Calculations on BaAgCuAlSe<sub>4</sub> in I-4 (wavelength: 1064, thickness: 10) with r2SCAN+rVV10 yield an optical reflectivity at a wavelength of 1064 nm of 13 %, a Q<sub>LSP</sub> (−ε′/ε″) at 1064 nm of 0.00, a lightness L* of 52, an a* (redness/greenness) of 2, a CIE 1976 colour parameter b* of -4 and a C* of 5.